formula & space group & method & Co root mean square displacement (1D RMSD) at 0 K [Å] & C root mean square displacement (1D RMSD) at 0 K [Å] & N root mean square displacement (1D RMSD) at 0 K [Å] \\
\hline
CoCN2 & P63/mmc & r²SCAN & 0.042 & 0.055 & 0.060 \\